According to r2SCAN meta-GGA, the (21-31) surface of Mg3OsO6 in R-3 has a surface energy of 1.16 J/m².
At the derived from AMSET without the carriers' screening of phonons (r2SCAN's bands fitted to HSE06's, with spin-orbit coupling), and from the phonons' Boltzmann equation (r2SCAN) level, Al$_8$SbAs$_7$ in F$\bar{4}$3m shows a ZT_max (n-type, T = 900 K, κ$_{ph}$ scaled from 300 K) of 0.131.